{"formula": "HfZrCN", "sg": "P4/mmm", "case": "(110) facet, film thickness 4.6 Å", "xc": "GGA-PBE", "workfunction [eV]": 2.59}
{"formula": "NbSnS2Se2", "sg": "P2/m", "case": "sheet, 1 layer", "xc": "DFT-LDA", "workfunction [eV]": 5.77}
{"formula": "CsCl-type CoSi", "sg": "Pm-3m", "case": "(110) surface, 5.8 Å film", "expt.": "CoSi (P213): work function 4.87 eV (polycrystal)", "xc": "GGA-PBE", "workfunction [eV]": 5.02}
{"formula": "VCrAs2", "sg": "Pmc2_1", "case": "(110) facet, film thickness 14.4 Å", "xc": "GGA-PBEsol", "workfunction [eV]": 4.81}